First-principles data

- titanium disilicide (space group Fddd), (001) surface plane, C54 structure, axes b < a < c, 17.0 Å slab, relaxed in the 1×1 cell, cut between atomic planes 2.13 Å apart, with Ti and Si outermost on both sides: r2SCAN work function φ 3.6 eV; vs lab value: TiSi2 (Fddd): work function = 4 eV (approximate mid-value of reported values)